Formula, System, Theory, Remark, Result, measured
polar orthorhombic (Pca21) ZrO2 with Al on 6.25% of the cation sites and compensating vacancies on 1.56% of the O sites, "stress-free, one quasi-random Zr30Al2O63 cell, uniform polarization reversal with oxygen crossing the cation planes, through Pbcm", HSE06 on r2SCAN+rVV10 geometries, -, calculated band gap (at the transition state) 4.91 eV, -
anti-ReO3 Cu₃N, -, optB88-vdW//rev-vdW-DF2, on a k-mesh that can miss the band edges, calculated band gap 0.50 eV, "optical gap 1.92 eV (anti-ReO3, UV-vis absorption)"
rutile-phase TiO₂, "(111) film strained 25% of the way to the lattice of RhO2, space group C2/m", HSE06 on r2SCAN+rVV10 geometries, not checked against measurements; its symmetry isn't settled, calculated band gap 3.41 eV, -
polar orthorhombic (Pca21) ZrO2 with Si on 6.25% of the cation sites, "(111) film at +1% biaxial strain, one quasi-random Zr30Si2O64 cell, uniform polarization reversal with oxygen crossing the cation planes, through Pbcm", HSE06 on r2SCAN+rVV10 geometries, the polar phase is strongly distorted, calculated band gap (at the transition state) 5.40 eV, -